When an O atom (bonded to 1 In, 2 Ga and 1 Zn; 3.22 Å from the defect) at interstitial H (charge -1; as H on metal; nearest metals Ga at 1.6 Å, Ga at 2.7 Å, Ga at 2.9 Å, Zn at 3.2 Å and Zn at 3.4 Å) in amorphous 1:2:1 indium-gallium-zinc oxide is calculated with HSE06 on r2SCAN geometries (remark: such values missed their lab check; a learned potential made the glass; usually not the lowest form at this charge), the ¹⁷O NMR quadrupolar coupling parameter C_Q is 1.91 MHz. When a freestanding 0.84-nm-thick (11$\bar{2}$0)-oriented thin film of trigonal Al$_3$Pd$_2$ (P$\bar{3}$m1) (conduction along [1$\bar{1}$00] at 300 K, 4 atomic planes thick) is calculated with r²SCAN (remark: not checked against measurements), the ballistic Landauer conductance per unit width at μ − E$_F$ = -0.2 eV is 6.75 G₀/nm, the ballistic Landauer conductance per unit width at μ − E$_F$ = -0.1 eV is 6.42 G₀/nm, the ballistic Landauer conductance per unit width at μ − E$_F$ = +0.1 eV is 7.18 G₀/nm and the ballistic Landauer conductance per unit width at μ − E$_F$ = +0.2 eV is 6.96 G₀/nm.